DFT results

YZr5 (Cm) by r²SCAN → zz component of the Y electric-field-gradient tensor in its principal axis system -4.96 ×10²¹ V/m², Y-site field-gradient asymmetry parameter 0.54
Pd5ZnP (P4/mmm) by r²SCAN → average volume of palladium atoms by Bader partitioning 15.9 Å³, average volume of zinc atoms by Bader partitioning 11.5 Å³, average volume of phosphorus atoms by Bader partitioning 12.1 Å³
(ClF)(Cl2)2 (Cm) by r²SCAN+rVV10 → volume 26.0 Å³ per atom
C12H8CuIN2 (P-1) by r²SCAN+rVV10 → shortest H–C distance 1.08 Å, shortest N–C distance 1.33 Å, NN C–C separation 1.36 Å, shortest N–Cu distance 2.05 Å, shortest Cu–I distance 2.56 Å
SrMg2Si2 (I4/mmm) by r²SCAN → Si 3p electron count per atom (filled states) 4.0, occupied Si 3p band center relative to the Fermi level -2.72 eV
(NO2)2(S3O10) (Cc) by r²SCAN+rVV10 → shortest N–O distance 1.11 Å, shortest S–O distance 1.42 Å
KNa2AcBr6 (R3) by r²SCAN+rVV10 → shortest Na–Br distance 2.89 Å, shortest Ac–Br distance 3.04 Å, shortest K–Br distance 3.19 Å
YPt2In7 (I4/mmm) by r²SCAN → optical dielectric constant (real part, 633 nm) -4.3, imaginary part of the dielectric function at 633 nm 26
Co3Sn4 (C2/m) by r²SCAN → Fermi-level density of states g(EF) in the presence of SOC 0.50 per eV per atom
La2RhGe3 (Pmm2) by r²SCAN → mean atoms-in-molecules (AIM) charge on La 1.55 e, mean atoms-in-molecules (AIM) charge on Rh -1.06 e, mean atoms-in-molecules (AIM) charge on Ge -0.68 e
YFeCoB2 (I-4m2) by r²SCAN → ħω_p 2.43 eV, root-mean-square Fermi velocity 3.67 ×10⁵ m/s, electrical resistivity times electron MFP 31.7 ×10⁻¹⁶ Ω m², smallest intraband plasma frequency 1.89 eV, largest principal plasma frequency 2.65 eV, best-axis ρλ 27.2 ×10⁻¹⁶ Ω m²
InCrCl4 (C2/c) by r²SCAN+U+rVV10 → enthalpy of formation -1.24 eV atom⁻¹
Li3CuNp2Se6 (C2/m) by r²SCAN shifted to the HSE06 gap → computed optical absorption onset relative to Eg 0.04 eV, direct absorption edge (α = 10 μm⁻¹) 1.65 eV, direct contribution to the absorption coefficient at 589 nm 11 per μm, theoretical maximum power conversion efficiency of a 0.5 μm thick solar cell from direct absorption 29.1 %
BaPd2SbP (I4/mmm) by r²SCAN → absorption cross section per particle volume (C_abs/V) for a small sphere immersed in water, 400 to 700 nm 21 μm²/μm³, absorption cross section per particle volume (C_abs/V) for a small sphere immersed in water, 700 to 1350 nm 10 μm²/μm³
quadruple perovskite CaCu3Fe4O12 (Im-3) by r²SCAN+U → ħω_p 0.99 eV, root-mean-square Fermi velocity 2.09 ×10⁵ m/s, electrical resistivity times electron MFP 109 ×10⁻¹⁶ Ω m², charge-current spin polarization Pj 100 %
GdIrSi3 (I4mm) by r²SCAN → Fermi-level density of states g(EF) in the presence of SOC 0.27 per eV per atom